Calculated properties

[PBEsol] RbICl2 [P63/mmc] (remark: without LO-TO splitting): top zone-centre optical mode = 283 cm^-1
[HSE06+BSE] β-silicon nitride [P6₃/m, no. 176]: binding energy of the lowest Q = 0 exciton = 0.429 eV, index of refraction at 589 nm (excitons included) = 2.053 [experiment: refractive index 2.04 (β, single crystal, at 589 nm, along c, immersion); Si3N4 (γ, spinel, Fd-3m): exciton binding energy 0.65 eV (approximate)]
[HISS] Ba₂Mg₃Ge [R3̄m, no. 166]: cell volume per atom = 30.2 Å3/atom
[r2SCAN] Zr₆ScGa₂C₃ [C2/m, no. 12]: cell volume per atom = 17.4 Å3/atom
[r2SCAN+SOC] Cs₄CuAu₂Ag [Pmm2, no. 25] (remark: doubtful: it includes the strain energy of another functional's geometry): enthalpy of mixing ΔH_mix from the Pmm2 end members Cs₄Au₃Ag and Cs₄Cu₃Ag = -16.69 meV/atom
[SG4] Sr₂AgAl [P4/mmm, no. 123] (remark: doubtful): D(E) averaged from about 0.2 eV below to about 0.2 eV above EF = 0.704 states/eV per atom
[PBEsol] Sr3Sc2O5Te [P4/mmm]: formation energy per atom = -3.02 eV per atom
[rev-vdW-DF2] Ti₂W₂GeSi [P4mm, no. 99] (remark: doubtful: it includes the strain energy of another functional's geometry): formation energy per atom = -0.31 eV per atom